DFT results

r²SCAN+rVV10 run on tetragonal Sc-Ir-Ga compound Sc2IrGa8 (P4/mmm) finished: shear modulus = 44 GPa, Young modulus = 115 GPa
AMSET without the carriers' screening of phonons (r²SCAN's bands fitted to HSE06's, with spin-orbit coupling) run on orthorhombic CdGaSbS (Pmn21), temperature: 600, bands: hse06, carriers: holes, doping: 19 finished: relative contribution of polar optical phonons to hole scattering in the pure crystal at 600 K = 89 %, intrinsic hole–polar-phonon scattering rate at 600 K = 77.4 per ps, AMSET thermopower at 600 K for 10¹⁹ cm⁻³ hole doping = 328 μV K⁻¹
r2SCAN run on tetragonal Tm2TeO6 (P42/mnm) finished: enthalpy of formation = -2.79 eV per atom
r2SCAN run on cubic La-Pd-Bi compound LaPdBi (F-43m) finished: enthalpy of formation = -1.10 eV per atom